DFT results

DFT (PBEsol) predicts that Eu2Co3RuSi4 [C222] (+3% uniaxial strain along [010]) has an electronic DOS in a window of about ±0.2 eV centered on the Fermi energy of 1.169 states/eV per atom, a spin polarization near the Fermi level of 63.09 %, a largest on-site spin moment of 6.620 Bohr magnetons, an E(ε) − E(0) of 5.615 meV atom⁻¹ and a uniaxial stress σ (positive in tension) of 3.813 GPa.
HSE06 hybrid DFT gives Be₂SSe₄Zn₃ [I4̄m2, no. 119] a computed energy gap of 3.10 eV.
AM05 gives Au₂InSb [P4/mmm, no. 123] (remark: doubtful: it includes the strain energy of another functional's geometry) a formation energy from the elements of -0.08 eV per atom.
WC predicts that In2Al4N3Sb3 [P3m1] (remark: doubtful: it includes the strain energy of another functional's geometry) has a formation energy from the elements of -0.35 eV per atom.